First-principles data

optB88-vdW//rev-vdW-DF2 gives *CH3CH2C → *CH3CHC + *H on C54-TiSi2(111) (Si-terminated) (remark: the same calculation in rev-vdW-DF2 missed its lab check) an activation barrier from the adsorbed reactant of 0.61 eV.
optB88-vdW//rev-vdW-DF2 predicts that the F-transfer step from adsorbed WOF2 to the W(110) surface, WOF2* → WOF* + F* (remark: the same calculation in rev-vdW-DF2 missed its lab check) has an activation barrier from the adsorbed reactant of 0.16 eV and an energy of the transition state relative to the gas-phase reactant of -4.45 eV.
r²SCAN+rVV10//rev-vdW-DF2 predicts that the reaction cyclo[C(O)CH2CHCHCHCHCH2CH]* → cyclo[C(O)CH2CHCHCHCHCHCH]* + H* on Cu(111) (remark: the same calculation in rev-vdW-DF2 missed its lab check) has an activation barrier from the adsorbed reactant of 0.99 eV.
optB88-vdW//rev-vdW-DF2 gives CCHC* dissociation into CHC* and C* on Ru(0001) with 3.9 preadsorbed O atoms per nm² (lateral cell area: 1.02 nm²) (remark: the same calculation in rev-vdW-DF2 missed its lab check on clean surfaces' barriers; the barrier may be too high, as the path starts above the reactants' lowest state) an activation barrier from the adsorbed reactant of 1.36 eV, a reverse activation barrier from the separately adsorbed products of 0.83 eV and an energy of the transition state less that on the clean surface, both relative to the gas of 1.00 eV.